* *CH₃C(CH₃)O → *CH₃C(CH₂)O + *H over Ru(0001): r2SCAN+rVV10//rev-vdW-DF2 (remark: the same calculation in rev-vdW-DF2 missed its lab check) E_TS − E_IS, with the adsorbed reactant as initial state 0.25 eV, saddle-point energy with respect to the gaseous reactant -1.06 eV